Calculated properties

TaSe2 (P63/mmc) by PET-OMAD-S (machine-learned potential) (remark: doubtful: it includes the strain energy of another functional's geometry) -> enthalpy of formation -0.83 eV per atom